[rev-vdW-DF2] cyclo[CH(SiH3)CHCHCHCH](ads) on CoSi2(111), Si-terminated (remark: this method missed its lab check): adsorption energy (negative if bound) = -0.79 eV, formation energy (against SiH4(g), CH4(g) and H2(g)) = 5.20 eV
[PBE0-D3(BJ)/SMD//B3LYP-D4] H3PO4-assisted hydrolysis of the Si–N bond of Si(NH2)2-NH in the Si(NH2)2NH(SiH2NH) ring (a silicon nitride cluster model) in aqueous solution, explicit solvation by 3 further H2O, 1 mol dm⁻³ etchant, by an associative mechanism (remark: this method missed its lab check): Gibbs energy of the product complex relative to the separated reactants (25 °C) = -153.2 kJ/mol
[optB86b-vdW] rhombohedral-stacked WSe2 bilayer in the AbA BcB configuration, at 8 GPa vertical pressure, sites listed from the bottom up, capitals for anions (remark: not checked against measurements; sensitive to the choice of valence shells): interlayer spacing between the facing atomic planes = 2.677 Å
[r²SCAN+rVV10] bare tungsten(110), reaction [C6H4N3]H* + Hf(NMe2)4 → [C6H4N3]Hf(NMe2)3* + HNMe2 (Hf(NMe2)4 = tetrakis(dimethylamido)hafnium) at a full inhibitor layer of benzotriazole (bound by benzotriazole → C6H5N3*; 2.0 per nm²), lateral cell area: 1.48 nm²: Bader charge of the reacting H atom at the transition state = 0.48 e, Bader charge of the reacting Hf atom at the transition state = 2.39 e
[r²SCAN+rVV10] AlHMe2 adsorbed on bare Rh(111), coverage 1.01 per nm², intact (remark: at best metastable, as a reacted form is lower in r2SCAN+rVV10): net Bader charge on the adsorbate = 0.79 e, work function change on adsorption = -0.48 eV
[HSE06 on r²SCAN geometries] amorphous InGaZnO4, Ga atom (bonded to 5 O; 3.80 Å from the defect) at an O vacancy holding one H (charge +1; as H on metal; the missing O was bonded to 2 In and 1 Ga; nearest metals Ga at 1.8 Å, In at 2.2 Å, In at 3.0 Å, Ga at 3.7 Å and Ga at 3.7 Å) (remark: such values missed their lab check; a learned potential made the glass): quadrupole coupling C_Q of ⁷¹Ga = 14.5 MHz
[PBE0-D3(BJ)/SMD//B3LYP-D4 with no outer waters] the aqueous conversion of [Ru(C3H10N2)(H2O)4]³⁺ (octahedral, doublet, ligand bound by 2 amine N) to [Ru(C3H11N2)(OH)(H2O)4]³⁺ (octahedral, doublet, ligand bound by 1 amine N, protonated at amine N), balanced by liquid water; ligand, in any protonation state: 1,3-diaminopropane (remark: not checked against measurements): standard Gibbs energy change at 25 °C = 34.2 kJ/mol
[rev-vdW-DF2//r²SCAN+rVV10] H2O adsorbed on amorphous SiO2 with 4.1 F per nm², coverage 0.69 per nm², intact (remark: not checked against measurements; one small patch, and a learned potential made the glass; the surface is metastable, as it has a lower form): adsorption energy (negative if bound) = -0.32 eV
[ωB97M-V/SMD//B3LYP-D4] aqueous cleavage of the B-N bond of B(OH)2-NHB(NH2)2 (a cluster model of boron nitride) by HF, explicit solvation by 3 further H2O, 1 mol dm⁻³ etchant, by an associative mechanism (remark: this method missed its lab check; the change with temperature is unreliable): Gibbs energy barrier at 80 °C (largest rise from the reactants or any minimum reached first) = 69.7 kJ/mol, log10 of the Eyring rate per bond in s⁻¹ (80 °C, 1 mol/L of etchant) = 2.6
[r²SCAN+rVV10] chlorinated m-HfO2(-111) with 9.2 Cl/nm², ligand transfer Cl* + BBr3 → Br* + BClBr2, which hands Br to a top Hf atom (originally bonded to 4 O and 3 Cl), lateral cell area of 1.31 nm² (remark: not checked against measurements; a far lower form of the product probably exists; includes the strain of a crowded layer): reaction energy (from the separated reactants to the separated products) = -0.05 eV, reaction energy (from the separated reactants to the adsorbed products, before desorption) = -0.36 eV, desorption energy of the gaseous product = 0.31 eV
[HSE06 on r²SCAN geometries] a-GaZnO (Ga:Zn = 1:2), O atom (bonded to 1 Ga and 3 Zn; 3.15 Å from the defect) at an O vacancy (charge 0; the missing O was bonded to 2 Ga and 1 Zn; nearest metals Ga at 1.6 Å, Ga at 1.6 Å, Zn at 2.9 Å, Zn at 3.4 Å and Zn at 3.4 Å) (remark: such values missed their lab check; a learned potential made the glass; includes a lasting rearrangement of the glass): quadrupole coupling C_Q of ¹⁷O = 2.99 MHz
[r²SCAN on r²SCAN+rVV10 geometries] vacuum-separated Hf0.5Zr0.5O2 (001) slab containing 12 cation planes and constructed from the non-centrosymmetric orthorhombic structure (space group Pca2_1), polar along c, Hf and Zr ordered in alternate layers, positive face with 2 adsorbed H2O minus 1 H⁺, negative face with 2 adsorbed H2O plus 1 H⁺, all per 26 Å² (remark: not checked against measurements; rough, as the bare film leaves this phase): energy change from the bare film (per cell, taking up H2O, negative if favorable) = -6.412 eV
[DFT-PBEsol] cubic diamond (carbon), Sb in an interstitial position, ground-state configuration along the migration path (remark: a rival form or path lies close; the same calculation in r2SCAN missed its lab check): relaxation volume (charge 0) = 27.9 Å³
[DFT (LDA)] Yb-doped, O-deficient tetragonal Hf0.5Zr0.5O2 (P42/nmc) with Yb on 18.8% of cation sites and compensating vacancies on 4.69% of O sites, fully relaxed Hf13Zr13Yb6O61 supercell, one special quasi-random structure (remark: not checked against measurements; nearer to cubic than to tetragonal): mean optical permittivity = 5.16
[RPBE ΔSCF on r²SCAN+rVV10 geometries] clean (110)-oriented RuAl surface, surface Ru atom (bonded to 6 Al and 4 Ru, and to Si of the adsorbate; 0.1 Å above the adsorbate-free surface's top heavy atom) beside intact adsorbed SiH3, coverage 1.00 × 10¹⁴ cm⁻² (remark: its lab check passed, but had no case like this; partly dissociated, with a bond stretched by over 18%; at best metastable, as a reacted form is lower): core-level Ru 3d5/2 binding-energy shift (relative to the substrate's own line) = 0.13 eV
[transition-state theory on HSE06-D3(BJ)//r²SCAN+rVV10] amorphous Al2O3 with 7.2 OH per nm², reaction [C6H6N]* + MoO2Cl2 → Cl* + [C6H6N]MoO2Cl at a full inhibitor layer of aniline (bound by aniline + OH* → C6H6N* + H2O; 4.5 per nm²), 1.11 nm² cell, gas at 10 Pa (remark: not checked against measurements; from a constrained structure, not a true saddle; one patch of a glass that a learned potential made; the constraint may raise the top; the slab has a lower form; with estimated vibrations): Arrhenius activation energy of the reaction from the adsorbed state (400 °C) = 1.45 eV, log10 of the rate constant of the reaction from the adsorbed state in s⁻¹ (400 °C) = 1.5, log10 of the reaction probability per collision (400 °C) = -13.2